DFT results

C3Lu2N6 (space group R32), +1.5% isotropic strain within the (10-10) plane | rSCAN | calculated bandgap: 3.9 eV
GaPTi2 (space group R-3m) | HSE06 | calculated bandgap: 0.0 eV
LuTaN2O (space group Ima2) | PBEsol | orientationally averaged effective hole mass (harmonic average): 1.417 m_e | Hill-averaged shear modulus GH: 109.0 GPa | VRH-averaged elastic modulus E: 282.5 GPa | Poisson's ratio (Voigt–Reuss–Hill average): 0.295 | speed of sound (longitudinal, polycrystalline): 5.825 km s⁻¹
CoGa2Al6 (space group P-62m) | HISS | electronic DOS in a window of about ±0.2 eV centered on the Fermi energy: 0.196 states/eV per atom